Computed values

| Formula | Space group | Theory | Calculated DD-RSH-CAM band gap [eV] |
|---|---|---|---|
| ZnBeO2 | No. 33 | DD-RSH-CAM | 6.55 |
| ZnInIO6 | P321 | DD-RSH-CAM | 4.84 |